At the GGA-PBEsol level, a Cd dopant on a Cu site (CdCu) in magnesium copper tin selenide MgCu$_2$SnSe$_4$ (Pmn2$_1$) (1/8 substitution) shows a substitutional energy of -0.04 eV.

According to HSE06, a Ca dopant on a Mg site (CaMg) (next to 1 Bi, 1 In and 10 Mg) in intermetallic Mg$_{14}$InBi (P$\bar{6}$m2) (1/42 substitution) has a substitutional energy of -0.25 eV.